Within r2SCAN, rhombohedral AlCu3O6 (#146) is found to have a K0 of 216 GPa.

the tetragonal NbO5P (0 0 1) surface (#115) was studied in r2SCAN (remark: may be polar), where its surface energy per unit area equals 2.05 J/m2.

Within r2SCAN, monoclinic GeRu3Sc (#11) is found to have a mass density of 9.20 g/cc, a ΔE vs. competing phases of 106 meV per atom, an E_coh of 5.76 eV atom⁻¹ and a density of states at the Fermi energy of 0.75 per eV per atom.

Within HSE06+D3, monoclinic F8MoV (#12) is found to have a mean atomic volume of 12.6 A^3/atom.

Within r2SCAN+rVV10, rhombohedral Ge2Sb4Se3 (#166) is found to have a shear elastic modulus of 22 GPa and a tensile modulus of 55 GPa.

Fe3(BO3)2 (Pnnm) was studied in r2SCAN+U, where its maximum atomic magnetic moment μ_max equals 3.50 μB, its spontaneous magnetization equals 0.00 T and its energy gain of the FM state over the most stable alternative spin configuration equals -12 meV per magnetic atom.

HfAl3Si (Immm) was studied in r2SCAN, where its magnetic moment equals 0.00 Bohr magnetons per atom.

Within r2SCAN, orthorhombic In2O5W2 (#61) is found to have a formation energy of -1.72 eV atom⁻¹.

Within r2SCAN+U, orthorhombic Cu2F7Na2 (#74) is found to have a formation energy of -2.23 eV atom⁻¹.

the triclinic Ca6F24Pt5Rh (0 1 0) surface (#2) was studied in r2SCAN, where its surface energy per unit area equals 0.55 J/m2.

Within r2SCAN with spin-orbit coupling, self-consistent, orthorhombic Ir4Mn3Ti (#65) is found to have a MCA constant K from self-consistent r2SCAN calculations of 1.21 MJ/m³ and an E_MCA per magnetic atom (self-consistent r2SCAN+SOC) of 0.275 meV.

Within r2SCAN+U, tetragonal Mg5Ni2O8 (#139) is found to have a maximum atomic magnetic moment μ_max of 1.52 μB, a spontaneous magnetization of 0.29 T, a magnitude of the spin polarization at the Fermi level of 58 % and an energy gain of the FM state over the most stable alternative spin configuration of 42 meV per magnetic atom.

Within r2SCAN+rVV10, the tetragonal GeHgSb2 (1 0 1) surface (#122) is found to have a surface energy per unit area of 0.51 J/m2.

the cubic MgPt7 (3 3 1) surface (#225) was studied in r2SCAN, where its surface energy per unit area equals 1.89 J/m2.

tetragonal P2SZn4 (#137) was studied in r2SCAN+rVV10, where its K0 equals 78 GPa.

orthorhombic FeMgNiSe4Sn (#51) was studied in r2SCAN+rVV10, where its formation energy equals -0.59 eV atom⁻¹.

Within r2SCAN+rVV10, monoclinic AuF2Sb (#5) is found to have a formation energy of -1.65 eV atom⁻¹.

Within r2SCAN+rVV10, NiBBi (P-1) is found to have a mean atomic volume of 16.4 A^3/atom.

Within r2SCAN, orthorhombic FeNi2Si3 (#62) is found to have a theoretical Eg of 0.00 eV.

trigonal MgSe6Ti3 (#162) was studied in r2SCAN+rVV10, where its mean atomic volume equals 21.4 A^3/atom.

Within r2SCAN+U, orthorhombic CuO3Pr (#62) is found to have a shear elastic modulus of 76 GPa and a tensile modulus of 197 GPa.

Within PBEsol, VRh2Be (Fm-3m) is found to have a K0 of 244 GPa.

Within r2SCAN, orthorhombic Mn3Pd (#59) is found to have a formation energy of -0.28 eV atom⁻¹.

Within r2SCAN+rVV10, AgCu2SbO4 (P-1) is found to have a mean atomic volume of 13.8 A^3/atom.